ordered Ba1.5Sr0.5ScNbO6 [P4mm]; GGA-PBE (remark: doubtful); hole mass (harmonic mean over directions): 1.592 m_e
Zr3TiO8 [I-42m]; GGA-PBEsol; hole mass (harmonic mean over directions): 1.590 m_e; energy of mixing from ZrO2 and TiO2 in the P42/nmc structure: -24.03 meV/atom
ordered In0.6Al0.4As0.8Sb0.2 [P1]; GGA-PBEsol (remark: doubtful: the gap is so narrow that the bands may be inverted); hole mass (harmonic mean over directions): 0.061 m_e
SnSSe [P3m1], two-dimensional structure, 3-layer-thick film; DFT-LDA (remark: doubtful); hole mass (harmonic mean over directions): 0.379 m_e
ordered ZnSe0.25S0.5Te0.25 [Amm2]; optB88-vdW; hole mass (harmonic mean over directions): 0.266 m_e; energy of mixing from Zn4Se3Te and Zn4S3Te in the Amm2 structure: 0.576 meV/atom
Sc2B2S5O [C2]; GGA-PBE; hole mass (harmonic mean over directions): 0.602 m_e; shear modulus (Hill average): 29.11 GPa; Young's modulus (Hill average): 76.91 GPa; highest zone-centre vibration of the computed cell: 1128 cm⁻¹; energy of mixing from ScBO3 and ScBS3 in the R-3c structure: 48.31 meV/atom; Poisson's ratio (Hill average): 0.321
K2RbAu3Sb2 [R3m]; GGA-PBEsol; hole mass (harmonic mean over directions): 0.430 m_e; shear modulus (Hill average): 8.75 GPa; Young's modulus (Hill average): 23.10 GPa; highest zone-centre vibration of the computed cell: 190.5 cm⁻¹; energy of mixing from Rb3Au3Sb2 and K3Au3Sb2 in the R-3m structure: 10.53 meV/atom; Poisson's ratio (Hill average): 0.320
ordered Si0.5Ge2.5N4 [I-4]; GGA-PBE (remark: doubtful); hole mass (harmonic mean over directions): 1.495 m_e